Simulation summary

non-crystalline Ga₂O₃, Ga atom (bonded to 5 O at 1.86 to 2.02 Å), no defects, quench #1
functional: r2SCAN with semicore states
remark: such values missed their lab check; a learned potential made the glass
⁷¹Ga quadrupolar coupling constant C_Q: -9.8 MHz

low-density amorphous InGaZnO₄ (5.24 g/cm³), Ga atom (bonded to 5 O; 3.73 Å from the defect) at an O vacancy holding two H (charge 0; as two H on metals; the missing O was bonded to 2 In and 2 Zn; nearest metals In at 1.9 Å, In at 2.2 Å, Zn at 2.3 Å, Zn at 2.3 Å and Ga at 3.4 Å)
functional: DFT (r2SCAN)
remark: such values missed their lab check; a learned potential made the glass
⁷¹Ga quadrupolar coupling constant C_Q: -15.0 MHz
quadrupolar asymmetry: 0.60

amorphous 1:4:1 indium-gallium-zinc oxide, Ga atom (bonded to 4 O; 3.53 Å from the defect) at interstitial H (charge +1; as a hydroxyl; nearest metals In at 2.5 Å, In at 2.7 Å, Ga at 3.0 Å, In at 3.2 Å and In at 3.3 Å)
functional: LAK on r2SCAN geometries
remark: such values missed their lab check; a learned potential made the glass
⁷¹Ga quadrupolar coupling constant C_Q: 27.3 MHz

amorphous In-Ga-O with In:Ga = 1:5, Ga atom (bonded to 5 O; 3.72 Å from the defect) at interstitial H (charge -1; as a hydroxyl; nearest metals Ga at 2.4 Å, Ga at 2.7 Å, In at 2.7 Å, Ga at 2.9 Å and Ga at 3.6 Å)
functional: HSE06 on r2SCAN geometries
remark: such values missed their lab check; a learned potential made the glass; metals trap two of the electrons, and in HSE06 such forms are almost never as stable as charge +1; includes a lasting rearrangement of the glass
⁷¹Ga quadrupolar coupling constant C_Q: 21.1 MHz

amorphous 1:2:1 indium-gallium-zinc oxide, Ga atom (bonded to 4 O and 1 H; to 4 O without the defect; 1.95 Å from the defect) at an O vacancy holding two H (charge 0; as two H on metals; the missing O was bonded to 3 In; nearest metals In at 2.1 Å, In at 2.1 Å, In at 2.1 Å, Ga at 3.2 Å and Zn at 3.7 Å)
functional: HSE06 on r2SCAN geometries
remark: such values missed their lab check; a learned potential made the glass; the sign means little, as η is near 1
⁷¹Ga quadrupolar coupling constant C_Q: -15.6 MHz

amorphous 1:3:6 indium-gallium-zinc oxide, Ga atom (bonded to 5 O at 1.80 to 2.34 Å), no defects, quench #1
functional: HSE06 on r2SCAN geometries
remark: such values missed their lab check; a learned potential made the glass
⁷¹Ga quadrupolar coupling constant C_Q: 24.3 MHz

amorphous 2:2:1 indium-gallium-zinc oxide, Ga atom (bonded to 4 O; 3.86 Å from the defect) at interstitial H (charge +1; as a hydroxyl; nearest metals Ga at 2.4 Å, In at 2.5 Å, Ga at 2.7 Å, Ga at 2.8 Å and In at 3.2 Å)
functional: HSE06 on r2SCAN geometries
remark: such values missed their lab check; a learned potential made the glass
⁷¹Ga quadrupolar coupling constant C_Q: 18.8 MHz

amorphous 2:1:2 indium-gallium-zinc oxide, Ga atom (bonded to 5 O; 2.60 Å from the defect) at interstitial H (charge -1; as a hydroxyl; nearest metals Zn at 2.4 Å, Ga at 2.5 Å, Ga at 2.6 Å, In at 2.8 Å and Ga at 2.8 Å)
functional: DFT (r2SCAN)
remark: such values missed their lab check; a learned potential made the glass; the structure isn't a minimum in HSE06; it may ionize in a larger cell; metals trap two of the electrons, and in HSE06 such forms are almost never as stable as charge +1; includes a lasting rearrangement of the glass
⁷¹Ga quadrupolar coupling constant C_Q: -24.5 MHz
quadrupolar asymmetry: 0.52

amorphous 1:3:2 indium-gallium-zinc oxide, Ga atom (bonded to 4 O at 1.83 to 1.91 Å), no defects, quench #2
functional: r2SCAN with semicore states
remark: such values missed their lab check; a learned potential made the glass
⁷¹Ga quadrupolar coupling constant C_Q: -15.9 MHz

amorphous 1:1:2 indium-gallium-zinc oxide, Ga atom (bonded to 4 O; 3.27 Å from the defect) at interstitial H (charge -1; as H on metal; nearest metals Zn at 1.7 Å, In at 1.9 Å, Zn at 3.2 Å, Ga at 3.3 Å and Ga at 3.3 Å)
functional: LAK on r2SCAN geometries
remark: such values missed their lab check; a learned potential made the glass; usually not the lowest form at this charge
⁷¹Ga quadrupolar coupling constant C_Q: -8.0 MHz

amorphous 5:1:3 indium-gallium-zinc oxide, Ga atom (bonded to 6 O at 1.94 to 2.20 Å), no defects, quench #4
functional: LAK on r2SCAN geometries
remark: such values missed their lab check; a learned potential made the glass
⁷¹Ga quadrupolar coupling constant C_Q: 15.0 MHz

amorphous In-Ga-O with In:Ga = 1:2, Ga atom (bonded to 4 O; 2.29 Å from the defect) at interstitial H (charge +1; as a hydroxyl; nearest metals Ga at 2.3 Å, In at 2.5 Å, Ga at 2.7 Å, Ga at 2.8 Å and In at 3.1 Å)
functional: DFT (r2SCAN)
remark: such values missed their lab check; a learned potential made the glass
⁷¹Ga quadrupolar coupling constant C_Q: -9.2 MHz
quadrupolar asymmetry: 0.77

amorphous 2:3:1 indium-gallium-zinc oxide, Ga atom (bonded to 5 O at 1.88 to 2.11 Å), no defects, quench #1
functional: HSE06 on r2SCAN geometries
remark: such values missed their lab check; a learned potential made the glass
⁷¹Ga quadrupolar coupling constant C_Q: -9.5 MHz

amorphous 2:1:3 indium-gallium-zinc oxide, Ga atom (bonded to 5 O at 1.82 to 2.10 Å), no defects, quench #1
functional: DFT (r2SCAN)
remark: such values missed their lab check; a learned potential made the glass
⁷¹Ga quadrupolar coupling constant C_Q: 18.6 MHz
quadrupolar asymmetry: 0.60

amorphous 1:1:4 indium-gallium-zinc oxide, Ga atom (bonded to 4 O at 1.82 to 1.87 Å) (the 2nd highest in coupling of 3 such), no defects, quench #2
functional: r2SCAN with semicore states
remark: such values missed their lab check; a learned potential made the glass
⁷¹Ga quadrupolar coupling constant C_Q: 17.3 MHz

amorphous Ga-Zn-O with Ga:Zn = 5:1, Ga atom (bonded to 4 O at 1.85 to 1.97 Å) (the lower in coupling of 2 such), no defects, quench #2
functional: LAK on r2SCAN geometries
remark: such values missed their lab check; a learned potential made the glass
⁷¹Ga quadrupolar coupling constant C_Q: -24.4 MHz